[DFT-r2SCAN] Mg2Cu3Si [P63/mmc]: bulk modulus = 110 GPa
[DFT-r2SCAN] Ag16Hg7TiSi8O32 [P1]: density = 7.13 g/cm³, energy above competing phases = 80 meV/atom, cohesive energy = 4.20 eV/atom
[the RPA on formation and cohesion (on r2SCAN's orbitals)] Y2Zr2N3 [C2/m]: cohesive energy by the RPA = 6.57 eV per atom
[DFT-HSE06] Bi3In5O12 [Ia-3d]: volume = 14 Å³ per atom
[DFT-r2SCAN] Ir16Si15P [Cm]: energy of formation = -0.7 eV per atom
[DFT-r2SCAN] Mg3HfRh4 [P4/mmm]: energy of formation = -0.7 eV per atom
[DFT-r2SCAN] W3Cr5 [Amm2]: density = 12.14 g/cm³, energy above competing phases = 163 meV/atom, cohesive energy = 5.00 eV/atom, states at Fermi level = 0.21 per eV per atom
[DFT-r2SCAN] Nb2Te2S [P21/m]: density = 6.80 g/cm³, energy above competing phases = 37 meV/atom, cohesive energy = 4.85 eV/atom, states at Fermi level = 0.37 per eV per atom